Calculated properties

Within r2SCAN, AlBN3Sc in P3m1, trigonal (remark: doubtful) is found to have a CBM effective mass of 2.22 mₑ.

BaO3V in Pm-3m, cubic was studied in HSE06, where its calculated bandgap equals 0.00 eV.

Within B3LYP, FeSi-type cobalt monosilicide is found to have a calculated Eg^dir of 0.614 eV.

TiSiO4 (titanium orthosilicate) in I-4, tetragonal ((110) plane strained biaxially by +1%, remaining dimensions unchanged) was studied in PBE (remark: doubtful: differences from other cells or methods may come from unequal k-meshes, smearings or other settings), where its CBM effective mass equals 4.09 mₑ.